HgZnS2 (Pmn21) was studied in r2SCAN, where its largest electro-optic tensor element r_ij equals 9.91 pm/V, its maximum electro-optic figure of merit n³r equals 182 pm/V and its max. EO figure of merit n³r/ε_r (ε_r parallel to the field) equals 12.4 pm/V.
Positive charge carriers (holes) in ferroelectric tin thiohypodiphosphate was studied in HSE06 + SOC, where its thermoelectric power (TEP) at 300 K with doping of 1e+18 per cubic centimetre equals 632 uV/K, its thermoelectric power (TEP) at 300 K with doping of 1e+19 per cubic centimetre equals 434 uV/K, its thermoelectric power (TEP) at 300 K with doping of 1e+20 per cubic centimetre equals 241 uV/K and its thermoelectric power (TEP) at 300 K with doping of 1e+21 per cubic centimetre equals 85 uV/K.